PBEsol predicts that V2CO (R3m) has a lowest ω_opt(Γ) (< 0 if imaginary) of 240.5 1/cm, a basal-plane ρe-ph at 300 K of 44.69 uOhm cm, a phonon-limited electrical resistivity ρc at 300 K of 79.09 uOhm cm, an electron-phonon coupling parameter of 1.183 and a mean free path of electrons at 300 K of 1.569 nm.
PBEsol gives Zr2SiGeO8 (I-4m2) (+1% biaxial strain in the (110) plane) a lowest ω_opt(Γ) (< 0 if imaginary) of 119.1 1/cm, an average high-frequency dielectric constant of 4.377 and an isotropically averaged refractive index n(λ → ∞) of 2.092.
r2SCAN gives Zr6ScGa2P3 (C2/m) a lowest ω_opt(Γ) (< 0 if imaginary) of -90.85 1/cm.
r2SCAN+D3(BJ) gives Ba2Al2Se5 (P-3m1) a lowest ω_opt(Γ) (< 0 if imaginary) of 48.48 1/cm.
PBE0 predicts that spinel CdIn2O4 (Fd-3m) has a lowest ω_opt(Γ) (< 0 if imaginary) of 89.99 1/cm.
PBEsol gives Au10CoNi (I4/mmm) (remark: not the ground state) a lowest ω_opt(Γ) (< 0 if imaginary) of 42.35 1/cm.
LDA predicts that L12 Pt3Sn (Pm-3m) (+1% equibiaxial strain in (111)) has a lowest ω_opt(Γ) (< 0 if imaginary) of 84.35 1/cm.
PET-OMAD-S (machine-learned potential) predicts that SrZrPd2 (P4/mmm) (-1.5% equibiaxial strain in (001)) has a lowest ω_opt(Γ) (< 0 if imaginary) of 70.24 1/cm.
PBEsol predicts that Ba2PbSnO6 (C2/m) has a lowest ω_opt(Γ) (< 0 if imaginary) of 55.57 1/cm.
HSE06 predicts that Hf2Zr2O (P-3m1) has a lowest ω_opt(Γ) (< 0 if imaginary) of 67.37 1/cm.
HSE06 predicts that ordered ZnSe0.4Te0.6 (I-4m2) has a lowest ω_opt(Γ) (< 0 if imaginary) of 45.08 1/cm.
PBEsol predicts that Na5Ga2 (R-3m) has a lowest ω_opt(Γ) (< 0 if imaginary) of 32.56 1/cm.
PET-OMAD-S (machine-learned potential) gives Zr2Si3 (Fdd2) a lowest ω_opt(Γ) (< 0 if imaginary) of 123.9 1/cm.
r2SCAN gives CdBeSSe (Pmn2_1) a lowest ω_opt(Γ) (< 0 if imaginary) of 46.47 1/cm, an average high-frequency dielectric constant of 5.625 and an isotropically averaged refractive index n(λ → ∞) of 2.372.
MACE-MPA-0 (machine-learned potential) predicts that Na3TeF (Pm-3m) (-2.4% biaxial strain in the (001) plane, other dimensions held) has a lowest ω_opt(Γ) (< 0 if imaginary) of 108.8 1/cm.
PBEsol gives GaScIn2N4 (Cmmm) a lowest ω_opt(Γ) (< 0 if imaginary) of -34.59 1/cm.